Simulation summary

* Bi2CuF12 [P-1]: r²SCAN+rVV10 calculated layer band gap 0.82 eV, calculated layer least direct gap within one spin 0.89 eV, calculated layer band gap with spin-orbit coupling 0.82 eV
* Tb2Ni2Zn [Immm], (011) surface, ending in Tb over Ni: r²SCAN surface energy 1.29 J/m²
* FeSi64 [P-43m], (100) surface, ending in 8 Si over FeSi8, from the bulk band edges: HSE06 ionization potential 5.02 eV
* Cu<sub>5</sub>Pt<sub>2</sub> [C2/m], neutral V<sub>Pt</sub> defect, Pt-rich: r²SCAN formation energy 1.47 eV
* Cu2In2SiS6 [Cc], (20-1) surface, ending in half a plane of S over S, from the bulk band edges: HSE06 ionization potential 6.38 eV
* InP (indium(III) phosphide), Na<sub>i</sub> defect: HSE06 transition level below conduction band (+1/0) 0.00 eV
* Al(IO<sub>3</sub>)<sub>3</sub> (aluminum iodate) [P6<sub>3</sub>], (11-20) slab, half a layer of Al termination above O: r²SCAN outer atoms move out from slab middle (Al) -1.24 Å
* Bi<sub>2</sub>CuKS<sub>4</sub> [Cmc2<sub>1</sub>], (100) slab, half a layer of Bi2CuKS4 termination above Bi2CuKS4, from the bulk band edges: r²SCAN ionization potential 4.37 eV
* cadmium silicon phosphide chalcopyrite, H<sub>i</sub> defect: HSE06 transition level above valence band (+1/-1) 1.51 eV, transition level below conduction band (+1/-1) 0.50 eV
* GaTeCl [Pnnm]: r²SCAN+rVV10 exfoliation energy 15.5 meV/Å², exfoliation energy 62 meV/atom, layer ionisation energy 6.81 eV
* Ba<sub>2</sub>O<sub>6</sub>SbSc [Fm-3m], Sc<sub>Sb</sub> defect: HSE06 transition level above valence band (-1/-2) 0.84 eV, transition level below conduction band (-1/-2) 4.50 eV
* cubic Dy2O3, In on Dy's site, site 8a at 0 0 0: DD-RSH-CAM (remark: 4f levels left out) transition level above valence band (0/-2) 5.74 eV, transition level below conduction band (0/-2) 1.17 eV
* BaNiSi [P4/nmm]: r²SCAN+rVV10 layer strain when freed 0.5 %, layer spacing in the crystal 9.88 Å, shortest contact between layers 5.09 Å
* Hf<sub>2</sub>Te<sub>3</sub> [R-3], neutral V<sub>Te</sub> defect, Te-rich: r²SCAN+rVV10 formation energy 4.09 eV
* GaN (gallium(III) nitride), Ca<sub>Ga</sub>-Mn<sub>Ga</sub> associate: r²SCAN transition level above valence band (+1/0) 0.79 eV, transition level above valence band (0/-1) 1.28 eV, transition level above valence band (-1/-2) 2.21 eV
* Ca4InGe4 [C2/c], (30-1) surface, ending in Ca over Ge: r²SCAN surface energy 0.72 J/m²
* Ba<sub>2</sub>NbO<sub>6</sub>W [Fm-3m], neutral V<sub>Ba</sub> defect, Ba-rich: r²SCAN+U change of net moment 0.0 μB
* Ir2Al5 [P63/mmc], (10-10) surface, ending in 2 Al over Al and, on the other side, ending in Al over 2 Ir: r²SCAN mean surface energy 1.62 J/m², mean tensile surface stress averaged over directions 2.4 N/m
* rhombohedral perovskite BiAlO3, Al on the Bi site, growth conditions giving the lowest defect formation energy: r²SCAN with HSE06 band edges (remark: further charges may be stable) formation energy with Fermi level in mid gap 2.79 eV
* Ge<sub>2</sub>Pd<sub>2</sub>Y [I4/mmm], single gallium impurity atom: r²SCAN (remark: it replaces Ge) heat of solution at saturation 0.24 eV, change of volume 0.2 Å³ per solute atom
* Sr4MoO6 [C2/c], (11-1) surface, ending in Sr2O2 over Sr, from the bulk band edges: HSE06 electron affinity 0.55 eV
* Y2ScInS6 [R3], Zr on Y's site, site 3a at 0 0 0: r²SCAN with HSE06 band edges (remark: further charges may be stable) unpaired electrons (charge +1) 0.00, unpaired electrons (charge 0) 1
* CuScS2 [P3m1], Cu on Sc's site, in the growth that favours it most: r²SCAN with HSE06 band edges (remark: further charges may be stable) formation energy with Fermi level at valence band top (charge -1) 1.46 eV, formation energy with Fermi level at valence band top (charge -2) 1.81 eV
* HfO2 [Pca21], Sr on Hf's site next to interstitial H: HSE06 (remark: the host may rearrange around Sr_Hf–H_i(+2); the host may rearrange around Sr_Hf(+1)) binding energy (positive if they attract) (Sr_Hf(+1) + H_i(+1) → Sr_Hf–H_i(+2)) 0.10 eV
* beta-Si3N4 [P63/m], Si on N's site next to interstitial O: HSE06 (remark: Si_N–O_i(+3) can rearrange into a lower defect; the host may rearrange around Si_N–O_i(+3); Si_N–O_i can rearrange into a lower defect) metastable transition level above valence band (+3/+2) 1.24 eV, metastable transition level below conduction band (+3/+2) 4.53 eV
* CuTe<sub>2</sub> (copper ditelluride) [Pa-3], (210) slab, 2 Te termination above Cu and, on the other side, Cu termination above 2 Te: r²SCAN mean surface energy 0.35 J/m², mean tensile surface stress averaged over directions 0.7 N/m
* Li<sub>8</sub>Nb<sub>2</sub>O<sub>9</sub> [P-1], Li<sub>Nb</sub> defect, site 2i at 0.14 0.12 0.86: r²SCAN with HSE06 band edges (remark: further charges may be stable) transition level above valence band (-2/-3) 2.69 eV, transition level below conduction band (-2/-3) 2.25 eV, transition level above valence band (-3/-4) 3.20 eV, transition level below conduction band (-3/-4) 1.74 eV
* O<sub>4</sub>SnTi [Cm], Ti<sub>i</sub> defect: r²SCAN with HSE06 band edges (remark: further charges may be stable) zero phonon line (hole capture at charge +3) 2.73 eV, relaxation energy (hole capture at charge +3) 0.92 eV, mean phonon energy (hole capture at charge +3) 74 meV, lower bound on the Huang Rhys factor (hole capture at charge +3) 12.3, classical barrier to nonradiative capture (hole capture at charge +3) 0.90 eV, emission peak if radiative (hole capture at charge +3) 1.82 eV
* chalcopyrite GeMgSb<sub>2</sub>, H<sub>i</sub> defect: r²SCAN+rVV10 with HSE06 band edges transition level above valence band (+1/-1) 0.51 eV, transition level below conduction band (+1/-1) 0.49 eV
* Sm2O2Se [P-3m1], (10-10) surface, ending in half a plane of Se over SmO, from the bulk band edges: r²SCAN (remark: 4f levels left out) electron affinity 3.25 eV
* bixbyite indium sesquioxide [Ia-3], Mo<sub>In</sub>-Zr<sub>In</sub> associate: PBE0 binding energy (positive if they attract) (Mo_In(+3) + Zr_In(+1) → Mo_In–Zr_In(+4)) -0.90 eV, binding energy (positive if they attract) (Mo_In(+2) + Zr_In(+1) → Mo_In–Zr_In(+3)) -0.61 eV, binding energy (positive if they attract) (Mo_In(+1) + Zr_In(+1) → Mo_In–Zr_In(+2)) -0.28 eV
* MgFe<sub>2</sub>O<sub>4</sub> (magnesium ferrite) [Fd-3m], (310) slab, half a layer of FeO<sub>2</sub> termination above O: r²SCAN+U filled surface states above valence top 0.59 eV, tensile surface stress averaged over directions 0.2 N/m